Simulation summary

- methyl-terminated amorphous SiO2 with residual OH (2.8 Si-CH3 and 1.4 OH per nm²), a model of SiOCH, bis(cyclopentadienyl)nickel adsorbed, A = 1.45 nm², P = 10 Pa: transition-state theory on ωB97M-V//r²SCAN+rVV10 (remark: not checked against measurements; one patch of a glass that a learned potential made; the slab may have a lower form) log10(equilibrium coverage) of the molecularly adsorbed species at 250 °C, as a fraction of sites and with reactions neglected -6.7
- amorphous HfO2 with 6.7 OH per nm², carrying the product of Ru(tmm)(CO)3 → Ru(tmm)(CO)2* + CO, reaction Ru(tmm)(CO)2* + H2 → Ru(tmm)(CO)2(H2) (which leaves the surface), 1.19 nm² cell: ωB97M-V//r²SCAN+rVV10 (remark: not checked against measurements; one patch of a glass that a learned potential made; the reference surface relaxed to a lower form) ETS relative to the separated reactants 0.50 eV, reaction energy before product desorption, relative to the separated reactants -0.15 eV, overall reaction energy, separated reactants to separated products 0.52 eV, desorption energy E_des of the gas-phase product 0.67 eV
- bare TiN(100), reaction C2F3O2* + H2 → CF3COOH + H* at a full inhibitor layer of CF3COOH (bound by CF3COOH → C2O2F3* + ½ H2; 5.6 per nm²), 1.78 nm² cell: rev-vdW-DF2//r²SCAN+rVV10 (remark: r2SCAN+rVV10 missed its lab check on layers' densities and losses; a higher saddle may lie on the way) activation barrier relative to the adsorbed state 1.62 eV, ETS relative to the separated reactants 1.59 eV
- bare W(110), reaction Hf(MeCp)2Me2 → C14H19Hf* + H* (by C-H scission; Hf(MeCp)2Me2 = dimethylbis(methylcyclopentadienyl)hafnium) at a full inhibitor layer of acetic acid (bound by AcOH → C2H3O2* + ½ H2; 7.4 per nm²), 1.48 nm² cell, gas at 10 Pa: transition-state theory on optB88-vdW//r²SCAN+rVV10 (remark: not checked against measurements; from a constrained structure, not a true saddle; its electronic state is in doubt; the inhibitors move aside, over an unknown barrier; with estimated vibrations) Arrhenius activation energy of the surface reaction starting from the adsorbed state at 250 °C 4.67 eV, log10(k/s⁻¹) from the adsorbed state at 250 °C -33.7